crystal; symmetry; functional; result
Bi1 C1 K2 O7 P1; P21/m; r2SCAN; conduction-band effective mass 1.60 m0
B1 C1 Gd1 Ni1; P4/nmm; r2SCAN; "reflectance at 450 nm 45 %; reflectance at 550 nm 49 %; reflectance at 633 nm 48 %; reflectance at 650 nm 47 %"
B1 Cu1 La2 Pt6; R-3m; r2SCAN; worst-axis ρ0λ 38.2 ×10⁻¹⁶ Ω m²
Fe2 Mo3 O8; Cmc21; r2SCAN+U; "3d orbital population per Fe atom (occupied states) 6.2; occupied Fe 3d band center relative to the valence band maximum -3.46 eV; 4d orbital population per Mo atom (occupied states) 3.9; occupied Mo 4d band center relative to the valence band maximum -4.15 eV; 2p orbital population per O atom (occupied states) 4.9; occupied O 2p band center relative to the valence band maximum -4.63 eV"
Rh4Sn3As; Pm; r2SCAN; "L* 77; colour parameter a* 0.00; b* value 5; chroma C* 5"
SrPdSn2Ge; I4mm; r2SCAN; "ε′(633 nm) 4.1; imaginary part of the dielectric constant at a wavelength of 633 nm 23"
AlICl6; P21; r2SCAN+rVV10 shifted to the HSE06 gap; "lowest photon energy with direct absorption coefficient α_dir ≥ 1 μm⁻¹ 3.59 eV; calculated energy difference ΔE (absorption onset minus band gap) 0.17 eV; lowest photon energy with direct absorption coefficient α_dir ≥ 10 μm⁻¹ 4.11 eV; α at 589 nm (direct transitions only) 0.00 per μm; ideal solar cell efficiency for a 0.5 μm thick absorber with direct absorption only 0.9 %"
Ag15 Ba2 Pd2; R-3m; r2SCAN; "imaginary part of the interband dielectric function at 3 eV 5.6; imaginary part of the interband dielectric function at 5 eV 4.2"